DFT results

Cs3Co(NO2)6 (110) surface (Fm-3), terminated by O (out of N2O), with 2 O, 2 N (out of N2O) and O beneath / r²SCAN+U / occupied surface-state level above the bulk VBM 0.61 eV / scalar surface stress ½ Tr f (positive if tensile) 0.0 N/m
K2NaFeO3 (001) surface (Cmme), terminated by a half layer of Na, with K beneath / r²SCAN+U / occupied surface-state level above the bulk VBM 0.15 eV / onset of empty surface states below the bulk CB edge 1.61 eV / scalar surface stress ½ Tr f (positive if tensile) 0.2 N/m
Ho(TeO3)Cl (010) surface (Pnma), O-terminated, with HoTeOCl beneath / r2SCAN (remark: 4f levels left out) / occupied surface-state level above the bulk VBM 0.19 eV / scalar surface stress ½ Tr f (positive if tensile) 0.8 N/m
Sm3InS6 (010) surface (Pnnm), terminated by a half layer of In, with S beneath / r2SCAN (remark: 4f levels left out) / occupied surface-state level above the bulk VBM 0.49 eV / scalar surface stress ½ Tr f (positive if tensile) -0.7 N/m
gurimite (Ba3V2O8), (10-11) face, terminated by a half layer of Ba, with Ba and O beneath / r2SCAN / occupied surface-state level above the bulk VBM 0.25 eV / scalar surface stress ½ Tr f (positive if tensile) 0.5 N/m
LaSbO4 (001) surface (P21/c), O-terminated, with LaO beneath / r2SCAN / occupied surface-state level above the bulk VBM 0.32 eV / scalar surface stress ½ Tr f (positive if tensile) 2.0 N/m
2H-BaNiO3 (11-20) surface, O-terminated, with BaNiO beneath / r²SCAN+U / occupied surface-state level above the bulk VBM 0.66 eV / scalar surface stress ½ Tr f (positive if tensile) -0.2 N/m
Mg3Nb2O8 (110) surface (Cmce), O-terminated, with a half layer of O and MgNbO beneath / r2SCAN / occupied surface-state level above the bulk VBM 0.89 eV / scalar surface stress ½ Tr f (positive if tensile) 0.0 N/m
Sr2P4O12·6H2O (100) surface (P-1), terminated by OH2 (out of PO3H2), with Sr, O, 2 O, PO2 (out of PO3H2) and H beneath / r2SCAN / occupied surface-state level above the bulk VBM 0.14 eV / scalar surface stress ½ Tr f (positive if tensile) 0.0 N/m
BaPbSi2O6 (110) surface (Cmcm), Pb-terminated, with 2 O beneath / r2SCAN / occupied surface-state level above the bulk VBM 0.60 eV / onset of empty surface states below the bulk CB edge 0.72 eV / scalar surface stress ½ Tr f (positive if tensile) -0.6 N/m
spinel MgIn2O4 (311) surface (Fd-3m), terminated by a half layer of In, with 3 O beneath / r2SCAN / occupied surface-state level above the bulk VBM 1.00 eV / onset of empty surface states below the bulk CB edge 1.43 eV / scalar surface stress ½ Tr f (positive if tensile) 0.4 N/m
Ba5B4O10F2 (C2/c), (10-1) surface, ending in Ba over O / r2SCAN / occupied surface-state level above the bulk VBM 0.24 eV / scalar surface stress ½ Tr f (positive if tensile) 0.0 N/m
Sr5Zr3F22 (P21212), (010) surface, ending in F (out of 4 F) over SrZrF, 3 F (out of 4 F), 5 F, F, Sr3Zr, F, 5 F, 4 F, SrZrF, SrZrF, 4 F and 5 F / r2SCAN / occupied surface-state level above the bulk VBM 0.22 eV / scalar surface stress ½ Tr f (positive if tensile) 0.3 N/m
MgF2 (Pa-3), (111) surface, ending in 3 F over Mg4F2 / r2SCAN / occupied surface-state level above the bulk VBM 0.52 eV / onset of empty surface states below the bulk CB edge 0.13 eV / scalar surface stress ½ Tr f (positive if tensile) 1.5 N/m
Cu2O (112) surface (I41/amd), Cu-terminated, with O beneath / r2SCAN / occupied surface-state level above the bulk VBM 0.12 eV / scalar surface stress ½ Tr f (positive if tensile) 0.9 N/m
Zn(NO3)2·2H2O (P21/c), (010) surface, ending in O over O, N, H, half a plane of O, H and Zn / r²SCAN+rVV10 / occupied surface-state level above the bulk VBM 0.24 eV / scalar surface stress ½ Tr f (positive if tensile) 0.0 N/m
scheelite-type YVO4 (112) surface, O-terminated, with O beneath / r2SCAN / occupied surface-state level above the bulk VBM 0.28 eV / scalar surface stress ½ Tr f (positive if tensile) 1.0 N/m
spinel ZnAl2Se4 (111) surface, terminated by a half layer of Al, with Se beneath / r2SCAN / occupied surface-state level above the bulk VBM 1.29 eV / scalar surface stress ½ Tr f (positive if tensile) -2.7 N/m
C-type Y2O3 (201) surface, O-terminated, with Y, YO2, 2 O and O beneath / r2SCAN / occupied surface-state level above the bulk VBM 1.00 eV / onset of empty surface states below the bulk CB edge 0.78 eV / scalar surface stress ½ Tr f (positive if tensile) -0.6 N/m
Na3VOS3 (100) surface (Cmc21), Na-terminated, with S beneath / r2SCAN / occupied surface-state level above the bulk VBM 0.11 eV / scalar surface stress ½ Tr f (positive if tensile) 0.2 N/m
pekovite (SrSi2B2O8), (101) face, terminated by a half layer of O, with Sr beneath / r2SCAN / occupied surface-state level above the bulk VBM 0.58 eV / onset of empty surface states below the bulk CB edge 0.50 eV / scalar surface stress ½ Tr f (positive if tensile) 0.2 N/m
β-MgSO4 (021) surface, terminated by 0.5 O (out of MgSO2), with a half layer of O, a half layer of O, MgSO1.5 (out of MgSO2) and O beneath / r2SCAN / occupied surface-state level above the bulk VBM 0.33 eV / onset of empty surface states below the bulk CB edge 0.31 eV / scalar surface stress ½ Tr f (positive if tensile) 1.5 N/m
Lu2O2(O2) (C2/m), (010) face, LuO2-terminated, with LuO2 beneath / r2SCAN / occupied surface-state level above the bulk VBM 0.42 eV / onset of empty surface states below the bulk CB edge 0.76 eV / scalar surface stress ½ Tr f (positive if tensile) 0.9 N/m
Na3Mn2SbO6 (10-1) surface (C2/m), O-terminated, with Na3Mn2SbO4 beneath / r²SCAN+U / occupied surface-state level above the bulk VBM 0.31 eV / onset of empty surface states below the bulk CB edge 0.36 eV / scalar surface stress ½ Tr f (positive if tensile) 1.6 N/m
Be2(BO3)F (10-14) surface (R-3c), O-terminated, with Be beneath / r2SCAN / occupied surface-state level above the bulk VBM 0.43 eV / scalar surface stress ½ Tr f (positive if tensile) -0.1 N/m
C-type FeP3O9 (010) surface, FeO-terminated, with O beneath / r²SCAN+U / occupied surface-state level above the bulk VBM 1.30 eV / onset of empty surface states below the bulk CB edge 0.85 eV / scalar surface stress ½ Tr f (positive if tensile) 0.2 N/m
KZn(HPO4)(H2PO4)·H2O (001) surface (P-1), H-terminated, with H2O2 beneath / r2SCAN / occupied surface-state level above the bulk VBM 0.12 eV / scalar surface stress ½ Tr f (positive if tensile) 0.7 N/m
SrAgSeF (102) surface (P4/nmm), AgF-terminated, with Se beneath / r2SCAN / occupied surface-state level above the bulk VBM 0.48 eV / scalar surface stress ½ Tr f (positive if tensile) 0.5 N/m
KGdW2O8 (C2/c), (11-1) surface, ending in O over K / r2SCAN / occupied surface-state level above the bulk VBM 0.16 eV / scalar surface stress ½ Tr f (positive if tensile) 0.9 N/m
C2H4O6P2Sn2 (11-1) surface (P21/c), terminated by Sn (out of SnC), with O, O, a half layer of O, P, HO, Sn, H, H2PO2, C (out of SnC) and C beneath / r²SCAN+rVV10 / occupied surface-state level above the bulk VBM 0.24 eV / onset of empty surface states below the bulk CB edge 1.09 eV / scalar surface stress ½ Tr f (positive if tensile) 0.3 N/m
SnS2 (111) surface (Fd-3m), terminated by a half layer of Sn, with 4 S beneath / r2SCAN / occupied surface-state level above the bulk VBM 0.38 eV / scalar surface stress ½ Tr f (positive if tensile) 0.3 N/m
Y2ScCrS6 (111) surface (P21/c), S-terminated, with 3 S beneath / r2SCAN / occupied surface-state level above the bulk VBM 0.44 eV / onset of empty surface states below the bulk CB edge 0.13 eV / scalar surface stress ½ Tr f (positive if tensile) 1.1 N/m